Computed values

Mg2GaSbO6 (R3) by r²SCAN+rVV10 -> energy above competing phases 26 meV/atom
C15b LaMgNi4 by r²SCAN+rVV10 -> volume 15 Å³/atom
Ag2RhO2 (P-3m1) by r2SCAN -> formation energy -0.6 eV/atom
CaScGa (I4/mmm), (001) slab by PBE -> surface energy 0.4 J/m2